compound, symmetry, system, theory, remark, result
InGaPAs, #160, -, GGA-PBEsol, -, volume 24.0 Å³/atom
Pd₃Ag₃Sn₂, #25, -, GGA-PBE, -, volume 17.7 Å³/atom
HfTi₂VO₈, #3, -, MACE-MPA-0 (machine-learned potential), without LO-TO splitting, highest zone-center phonon 761 cm-1
TiZn₂, #227, started as Fd-3m, GGA-PBE, -, density of states within about 0.4 eV of the Fermi level 0.678 states/eV per atom; spin polarisation near the Fermi level -12.81 %; largest spin moment on one atom 0.689 μB